Within r²SCAN, TiMoCu2Ge4 (P4mm) is found to have a formation energy of -0.2 eV per atom.
Cs3FI2 (P-3m1) was studied in rSCAN (remark: doubtful: it includes the strain energy of another functional's geometry), where its formation energy equals -2.1 eV per atom.
NaGeP (P3m1) was studied in MS2, where its formation energy equals -0.3 eV per atom.
Within MS2, Au3NbSeTe3 (R3m) is found to have a formation energy of -0.3 eV per atom.
Sc2TiSnN (P4/mmm) was studied in BEEF-vdW (remark: doubtful: it includes the strain energy of another functional's geometry), where its formation energy equals -1.0 eV per atom.
Sr2SnS3Se (Ama2) was studied in MACE-MPA-0 (machine-learned potential), where its formation energy equals -1.4 eV per atom.
Within HSE06, Sc4In2N (I4/mmm) (remark: doubtful: it includes the strain energy of another functional's geometry) is found to have a formation energy of -0.9 eV per atom.
TiNb2Si2C5 (P3m1) was studied in r²SCAN-L, where its formation energy equals -0.1 eV per atom.
Within HSE06, InGa2AsBi2 (I-4m2) (remark: doubtful: it includes the strain energy of another functional's geometry) is found to have a formation energy of -0.1 eV per atom.
Within LDA, TaSnSe2 (P-6m2) (remark: doubtful: it includes the strain energy of another functional's geometry) is found to have a formation energy of -0.7 eV per atom.
Ba2Zn3 (Immm) was studied in PBEsol, where its formation energy equals -0.2 eV per atom.
In2Al2AsSb3 (Pmm2) was studied in TM, where its formation energy equals -0.1 eV per atom.